DFT results

* OH-terminated amorphous SiO₂ (4.1 OH nm⁻²), band of the Si-O stretch of OH bonded to Si (the higher in wavenumber of 2 such; one mode per cell) at the reacting site before the step O-H* + O-HfI3* → (O)2HfI2* + HI (earlier: HfI4 binds at O-H and loses I as HI), in-plane cell area of 1.5 nm²: GGA-PBEsol (remark: one small patch, and a learned potential made the glass) mean length of the stretching bonds 1.599 Å
* β-Si3N4(0001) with 6.0 NH2 and 6.0 NH per nm², band of the antisymmetric N-H stretch of weakly hydrogen-bonded NH2 bonded to Si (2 modes per cell) at the reacting site after the step N-H* + SiPh(OMe)3 → N-SiPh(OMe)2* + MeOH, 1.5 nm² cell: r²SCAN+rVV10 (remark: the product may have lower forms) mean length of the stretching bonds 1.012 Å, Cartesian force constant between the bond's two atoms (along the bond) 41.7 eV/Å², hydrogen-bond length from H to N or O 2.34 Å